DFT results

[r2SCAN] zinc at the coincidence-site-lattice interface between copper (111) and tantalum-terminated rock-salt TaN(111), most stable site, solute coverage 1 atom per 0.72 nm², 13:9 coincidence cell, 13.9° rotation, TaN strained -2.3% and -2.3% (remark: an idealized interface, with no sites tried inside the TaN; the partner has distorted): shortest Zn-Cu distance from the solute = 2.55 Å, Bader charge of the Zn solute = 0.23 e, Voronoi volume of the Zn solute = 12.0 Å³